DFT results

crystal	symmetry	case	method	remark	E_seg at the site nearest the fault plane, negative for binding [eV]	E_seg at the most stable site near the fault, negative for binding [eV]
ZnO	P63mc	In on Zn's site at the inversion domain boundary of the type IDB* on (10-10), charge +1	HSE06 on r2SCAN geometries	not checked against measurements	0.036	-0.029